amorphous HfO2 with 6.7 OH per nm², reaction [C2H3O2]* + Hf(OtBu)4 → OtBu* + [C2H3O2]Hf(OtBu)3* (Hf(OtBu)4 = tetrakis(tert-butoxo)hafnium) at a full inhibitor layer of acetic acid (bound by AcOH + OH* → C2H3O2* + H2O; 6.7 per nm²), less one molecule per cell,, 1.19 nm² cell
functional: HSE06-D3(BJ)//r2SCAN+rVV10
remark: not checked against measurements; one patch of a glass that a learned potential made; other bonds change too
ΔE, separated reactants → adsorbed products: -0.64 eV

AlCl3 adsorbed on bare θ-TaN(0001), ending in Ta, coverage 1.12 per nm², intact
functional: rev-vdW-DF2
remark: the surface is metastable, as it has a lower form; at best metastable, as a reacted form is lower in r2SCAN+rVV10
length of the shortest adsorbate-to-surface Al-Ta bond: 2.77 Å

free-standing monolayer antimonene (buckled honeycomb)
functional: G₀W₀@r2SCAN
calculated band gap: 2.48 eV

Rh(111) with one top-layer Rh atom replaced by S, relaxed S position: off-site
functional: BEEF-vdW on rescaled rev-vdW-DF2 geometries
remark: the same calculation in rev-vdW-DF2 missed its lab check on pure metals
substitution energy ΔE_sub (S reservoir: H2S gas minus H2, Rh reservoir: solid Rh): -0.58 eV
impurity segregation energy, E(this site) − E(same site type 4.3 Å deep): -1.72 eV

α-quartz silicon dioxide, Li_i, spin-polarized, total moment 0 μB at charge state +1 and 1 μB at charge state 0
functional: r²SCAN
remark: one charge is never the lowest (negative U); from an extrapolated curve; such values missed their lab check
reorganization energy in charge state 0, from the optimized geometry of charge state +1: 2.87 eV
dimensionless Huang–Rhys coupling constant S for the defect relaxing in charge state 0 from its charge +1 geometry: 74

unsupported (110) nanosheet comprising 6 cationic layers of orthorhombic Pca21-ZrO2, polar c axis, bare surfaces
functional: r2SCAN+rVV10
remark: not checked against measurements
average Bader charge on the cations of cation plane 1, counting inwards from the surface (mean of the two sides): 2.59 e
average Bader charge on the cations of cation plane 2, counting inwards from the surface (mean of the two sides): 2.67 e
average Bader charge on the cations of cation plane 3, counting inwards from the surface (mean of the two sides): 2.68 e

monoclinic (P21/c) HfO2 with Ce on 6.25% of the cation sites, clamped to the polar phase's (111) plane at +3% biaxial strain, in its own lowest orientation, one quasi-random Hf30Ce2O64 cell
functional: GGA-PBEsol
remark: not checked against measurements
relative energy (polar Pca2_1 film = 0): -49.2 meV per formula unit

amorphous WO3 with 4.1 OH per nm² (a model of tungsten's native oxide), reaction O-[C3H9Si]* + MoCl5 → O-MoCl4* + [C3H9Si]Cl at a full inhibitor layer of (dimethylamino)trimethylsilane (bound by SiMe3(NMe2) + H* → SiC3H9* + C2H7N; 2.7 per nm²), less one molecule per cell,, 1.46 nm² cell
functional: optB88-vdW//r2SCAN+rVV10
remark: not checked against measurements; one patch of a glass that a learned potential made
ΔE, separated reactants → adsorbed products: 0.01 eV

tetragonal strontium titanium oxide, Mg_Ti, charge -1, spin 1/2, about C1 symmetry, nucleus: Sr with 12 O at 2.61 to 2.92 Å, 2.61 Å from the atom with the most spin
functional: DD-PBE0 on HSE06 geometries
remark: this charge is never the stable one; some of the distortion may be the host's own
electric quadrupole coupling constant of strontium-87: 13.3 MHz
Voronoi atomic spin population ρ: -0.004 electrons

silicon-I, Ga_Si–F_i center, lowest-energy configuration for each charge state
functional: DD-r2SCAN
lowest principal elastic dipole moment at charge 0 (positive sign: defect expands the lattice): 6.1 eV
middle principal value of the elastic dipole tensor Pij at q = 0 (positive = expands the crystal): 6.5 eV
highest principal component of the elastic dipole tensor, P_max (charge state 0, positive for expansion of the host): 17.7 eV

Mo (molybdenum) (Im-3m), Mn solute substituting for Mo at the 71° mixed dislocation with Burgers vector 1/2⟨111⟩, Burgers vector b = 1/2⟨111⟩, ξ = ⟨111⟩, glide on (110), linear defect density of 1 per 8.1 Å
functional: GGA-PBEsol
remark: the same calculation in r2SCAN missed its lab check in other metals
defect–dislocation interaction energy, with attraction counted as positive: 1.04 eV

InGaZnO4 (IGZO) (P2/m), O_i–O_i center, cation-ordered structure, lowest-energy configuration for each charge state
functional: DD-r2SCAN
remark: the pair may not be bound; not checked against measurements
lowest principal elastic dipole moment at charge 0 (positive sign: defect expands the lattice): 16.8 eV
middle principal value of the elastic dipole tensor Pij at q = 0 (positive = expands the crystal): 21.7 eV
highest principal component of the elastic dipole tensor, P_max (charge state 0, positive for expansion of the host): 30.2 eV

gas-phase dissociative ionization e⁻ + B(vinyl)Cl2 → BCl2 + C2H3⁺ + 2 e⁻
functional: PBE0-D3(BJ)//ωB97X-D3(BJ)
remark: not checked against measurements
thermodynamic threshold (T = 0 K): 13.55 eV

InP(100)-(2×2), ending in P dimers with one H each, etch step *In + *PH2 + HF(g) → *In-F + PH3(g) (HF turning PH2 into PH3; once the site has reacted with 1 HF), cell area 1.39 nm²
functional: r2SCAN+rVV10
In-F separation at the saddle point (bond formed in the reaction): 2.02 Å
P-H separation at the saddle point (bond formed in the reaction): 1.41 Å
interatomic F-H distance in the activated complex (bond cleaved by the reaction): 2.50 Å
interatomic P-In distance in the activated complex (bond cleaved by the reaction): 4.20 Å
P-P distance at the transition state, a bond that the reaction breaks: 2.13 Å
lower bound on the imaginary frequency of the first-order saddle point: 30 1/cm

t-ZrO2 (space group P42/nmc) with 3.12% Si on cation sites and 3.12% uncompensated V_O per O site, zero pressure, one Zr31SiO62 SQS
functional: LDA
remark: not checked against measurements
shortest pseudocubic lattice parameter: 5.027 Å
bpc (apc ≤ bpc ≤ cpc): 5.028 Å
max(apc, bpc, cpc): 5.066 Å

2H-aluminum nitride, Br_N, direction-averaged, q = +2, n_def = 1e20 cm⁻³, carrier-phonon scattering not included
functional: r2SCAN + T-matrix and Boltzmann transport
remark: this method missed its lab check on dopants that give free carriers; the defect's scattering is probably a little low
lattice contribution to the thermal conductivity at 200 K: 181 W m⁻¹ K⁻¹
lattice contribution to the thermal conductivity at 400 K: 100 W m⁻¹ K⁻¹
lattice contribution to the thermal conductivity at 600 K: 72.9 W m⁻¹ K⁻¹

yttrium-doped wurtzite GaN (50% of cation sites), zero pressure, one Ga24Y24N48 SQS
functional: HSE
remark: not checked against measurements
thickness-mode electromechanical coupling coefficient kt²: 20.4 %

SiH2CH2CHCH2(ads) on IrSi(011) (b < a < c setting) with outermost Si layer
functional: optB88-vdW//rev-vdW-DF2
remark: the same calculation in rev-vdW-DF2 missed its lab check
formation energy relative to CH4(g), SiH4(g) and H2(g): 0.85 eV

heavily tellurium-doped 3C-SiC (F-43m) with 1.56% carbon-site substitution (7.6×10²⁰ cm⁻³), neutral dopants arranged periodically, fixed undoped r2SCAN cell, without spin-orbit interaction
functional: r²SCAN
remark: not checked against measurements
electron Fermi energy (EF − Ec) from the unperturbed host band structure at the same carrier concentration: 0.643 eV
density of states at EF with the host bands unperturbed and EF shifted to give the same electron concentration: 4e+21 per eV per cm³

the gas-phase dissociative ionization e⁻ + Be(OH) → Be + OH⁺ + 2 e⁻
functional: r2SCAN-D4//ωB97X-D3(BJ)
remark: not checked against measurements
thermodynamic threshold (T = 0 K): 17.82 eV

isolated system of one neutral osmium atom and one neutral platinum atom, energies in the center-of-mass system, collision at zero impact parameter, lowest state found
functional: scalar-relativistic PBE0
remark: not checked against measurements; lacks spin-orbit coupling, which matters here
classical turning point at 1 eV: 1.845 Å
classical turning point at 3 eV: 1.783 Å
classical turning point at 10 eV: 1.644 Å
classical turning point at 30 eV: 1.459 Å
classical turning point at 100 eV: 1.228 Å
classical turning point at 300 eV: 1.007 Å

gas-phase reaction HfCp2Cl2 + Si(O)(OSiH3)2 → Hf(OSi(OSiH3)2(cyclo[CHCHCHCHCH]))CpCl2, second reactant: a molecular model of a silanone, which is an Si=O; surface modeled: silica
functional: ωB97X-D3(BJ)
Δ‡S at 298 K and 1 bar (singlet PES, referenced to separated reactants): -199.2 J/(mol K)
zero-point vibrational energy contribution to the enthalpy of activation from separated reactants along the singlet path: -0.7 kJ mol⁻¹

aqueous-phase F⁻ attack that cleaves the Si–N bond of the SiN_x model cluster Si(NH2)3-N(SiH3)2, plus 3 explicit H2O, etchant conc. 1 M, proceeding associatively
functional: ωB97M-V/C-PCM//B3LYP-D4
remark: this method missed its lab check
reactant-complex free energy at 25 °C, referenced to the free reactants: 34.6 kJ mol⁻¹
ΔG_TS1 relative to the sum of the isolated reactants (Si–F bond making, T = 25 °C): 56.4 kJ mol⁻¹
ΔG(separated reactants → intermediate adduct) at 25 °C: 49.2 kJ mol⁻¹
ΔG‡(TS2) with respect to the separated reactants for Si–N bond scission at 25 °C: 86.9 kJ mol⁻¹
ΔG of the product complex vs. separated reactants (25 °C): 17.4 kJ mol⁻¹

Cu (Fm-3m), Mg-C pair (Mg on Cu's site and interstitial C), 108-site supercell, 3.03 Å apart, sharing 3 host neighbours, C beside 6 Cu
functional: r²SCAN
minimum C-Cu distance: 1.91 Å